r2SCAN+rVV10 run on FeCH3PO3·H2O [P2_1] finished: electron mass (along a) = 16 m_e
r²SCAN run on K4Nb8SiO18(PO4)4 [P-4m2] finished: electron mass (in the ab plane) = 5.4 m_e, electron mass (along c) = 22 m_e
r²SCAN run on BaLa2Ti3O10 [Cmcm] finished: electron mass (along a) = 0.46 m_e, electron mass (along c) = 0.52 m_e
r²SCAN run on Er3CrS6 [Pnnm] finished: electron mass (along c) = 0.31 m_e, electron mass (along a) = 0.60 m_e, electron mass (along b) = 0.64 m_e
r2SCAN+U run on Ba2NiTcO6 [R-3m] finished: electron mass (in the ab plane) = 7.2 m_e, electron mass (along c) = 6.7 m_e
r²SCAN run on Li2TlLaO4 [I-42m] finished: electron mass (in the ab plane) = 0.97 m_e, electron mass (along c) = 0.49 m_e
r2SCAN+rVV10 run on C7H5CaNO5 [P2_1/c] finished: electron mass (along b) = 7.5 m_e, electron mass (at 11° from the normal to the ab plane) = 13 m_e, electron mass (at 11° from a) = 35 m_e
r2SCAN+rVV10 run on C12H10Dy2O16 [P-1] finished: electron mass (at 13° from [10−1]) = 3.2 m_e, electron mass (at 15° from [101]) = 9.1 m_e, electron mass (at 11° from the normal to the ac plane) = 22 m_e
r2SCAN+rVV10 run on cotunnite-type SnCl2 [Pnma] finished: electron mass (along b) = 0.42 m_e, electron mass (along a) = 1.8 m_e, electron mass (along c) = 1.9 m_e
r²SCAN run on Ag2In2SnS6 [C2/m] finished: electron mass (along b) = 0.47 m_e, electron mass (at 4° from a) = 0.59 m_e, electron mass (at 4° from the normal to the ab plane) = 1.4 m_e
r2SCAN+U run on TlMnGaF6 [P312] finished: electron mass (in the ab plane) = 0.58 m_e, electron mass (along c) = 0.53 m_e
r2SCAN+rVV10 run on C3H2AgN3O2 [P2_1/c] finished: electron mass (at 18° from c) = 2.2 m_e, electron mass (along b) = 4.2 m_e, electron mass (at 18° from the normal to the bc plane) = 6.3 m_e
r2SCAN+U run on Sr2TiWO6 [P-1] finished: electron mass (at 5° from [1−10]) = 0.43 m_e, electron mass (at 6° from [110]) = 0.47 m_e, electron mass (at 2° from the normal to the ab plane) = 3.9 m_e
r2SCAN+rVV10 run on Cs3NpS4 [Cmmm] finished: electron mass (along c) = 2.2 m_e, electron mass (along b) = 8.8 m_e, electron mass (along a) = 39 m_e
r²SCAN run on Na3YCr2S6 [C2/m] finished: electron mass (along a) = 4.0 m_e, electron mass (along b) = 4.4 m_e
r2SCAN+rVV10 run on Cs2KLiSe2 [Ibam] finished: electron mass (along a) = 0.26 m_e, electron mass (along b) = 0.32 m_e, electron mass (along c) = 0.35 m_e